Computed values

r2SCAN-D4//ωB97X-D3(BJ) run on intermediate of the gas-phase silylation Ir(acac)(CO)2 + SiH2Cl2 → Ir(SiHCl2)(CO)2 + Hacac, singlet, whose only reacting bonds are the old Ir-O and the new Ir-Si; Hacac: acetylacetone (enol), acac: acetylacetonate (remark: not checked against measurements) finished: enthalpy at 298 K relative to the separated reactants = -50.4 kJ/mol
r2SCAN-D4//ωB97X-D3(BJ) run on the gas-phase abstraction Ir(MeCp)(chd) + OH → Ir(cyclo[C(CH2)CHCHCHCH])(chd) + H2O, chd: 1,3-cyclohexadiene (remark: the same calculation in ωB97M-V missed its lab check on transition metals' reaction enthalpies) finished: reaction enthalpy at 298 K = -116.2 kJ/mol
r2SCAN+rVV10 run on isolated slab with 8 metal-atom layers built from bulk non-polar Pbcn HfO₂ in the (101) orientation, Miller indices referred to a 4.9 × 5.7 × 5.2 Å cell, 3 H₂O adsorbed per 41 Å² surface cell on each side (remark: the same calculation in HSE06 missed its lab check; sensitive to the arrangement of H; the k-mesh can miss a band edge) finished: ionisation energy (from the bulk band edge, mean of both faces) = 6.88 eV
r2SCAN on HSE06 geometries run on zinc-blende Si₀.₅Ge₀.₅, vacancy-phosphorus pair (V_Si–P_Ge), an ordered alloy, charge -1, spin 1, about C3v symmetry, nucleus: Si with 4 Ge at 2.40 to 2.41 Å, 6.23 Å from the atom with the most spin, mean of 6 alike (remark: the ground state is unsure) finished: net spin on the atom (in its Voronoi cell) = 0.019 electrons
ωB97M-V/C-PCM//B3LYP-D4 run on NH₃-mediated Si–O bond hydrolysis in Si(OH)₃–OSi(OH)₃ (SiO₂ cluster model) in water, 3 added explicit waters, c(etchant) = 1 mol/L, along the associative path (remark: this method missed its lab check; the change with temperature is unreliable) finished: log10 of the Eyring rate per bond in s⁻¹ (80 °C, 1 mol/L of etchant) = 2.7
optB88-vdW//r2SCAN+rVV10 run on bare Mo(110), full inhibitor layer of butanal (bound by butanal → C4H7O* + ½ H2), 1.54 nm² cell, 5.9 molecules per nm² (remark: r2SCAN+rVV10 missed its lab check on layers' densities and losses) finished: mean reaction energy per molecule = -1.51 eV, reaction energy of putting back the most weakly held molecule = -0.64 eV
DFT-HSE06 run on amorphous Al₂O₃ film on amorphous SiO₂, O atom (bonded to 1 Si at 1.66 Å and 2 Al at 1.90 to 1.92 Å; 2.4 Å from the defect's centre; 0.2 Å into the amorphous SiO2 from the interface) at an O vacancy (charge 0; 1.2 Å into the amorphous Al2O3 from the interface) in a stack (remark: one small model of the interface) finished: intrinsic-atomic-orbital (IAO) charge of O (ground state) = -0.89 e
harmonic transition-state theory on RPBE//rev-vdW-DF2 run on the reaction CH3N(C)CH2* + O* → CH3N(C)CH* + OH* on Ni(111) finished: log10 of the forward rate constant in s⁻¹ (200 °C, per site at unit coverages) = 1.3, log10 of the forward rate constant in s⁻¹ (300 °C, per site at unit coverages) = 3.5, log10 of the forward rate constant in s⁻¹ (400 °C, per site at unit coverages) = 5.0, log10 of the backward rate constant in s⁻¹ (300 °C, per site at unit coverages) = 5.8